Crystal & Symmetry & Theory & Remark & Hole mass (harmonic mean over directions) [m_e] \\
\hline
tetragonal InCs$_{2}$Cl$_{5}$ & P4/mmm, no. 123 & TPSS & doubtful & 1.999 \\
tetragonal Sn$_{2}$SeO$_{5}$ & P$\bar{4}$2$_{1}$c, no. 114 & MS-B86bl & doubtful & 2.333 \\